Computed values

Crystal & Case & Theory & Remark & Binding energy E$_b$ of the iron 2p3/2 level with respect to the vacuum level of the surface without adsorbates (calibrated to one measured line) [eV] \\
\hline
SiO$_2$(101) (α-cristobalite, single SiOH: 4.9 nm⁻²) & Fe atom (in CHFeO2; bonded to 2 O, and to 2 O of the surface) of the adsorbed product of the step O-Fe(C5H5)* + HCOOH → O-Fe(O2CH)* + CpH (earlier: FeCp2 binds at O-H and loses Cp as CpH), 0.61 nm⁻² coverage & PBEsol ΔSCF on r2SCAN+rVV10 geometries & its lab check passed, but had no case like this; its calibration, in a metal, may not carry over; the product may have lower forms; less sure, as electrons probably drifted into a level that the hole pulls down; about the mean of a spin-split line; functionals disagree widely; less sure for a transition metal in a compound & 715.35 \\